Simulation summary

orthorhombic CaCTeO$_5$ (space group Pbca, no. 61), at T = 300 K by r²SCAN -> 3rd-order/2nd-order force ratio in percent for thermal displacements with classical statistics 13, percent of heat-carrying phonon scattering due to four-phonon processes 11, off-diagonal contribution to lattice thermal conductivity in percent 25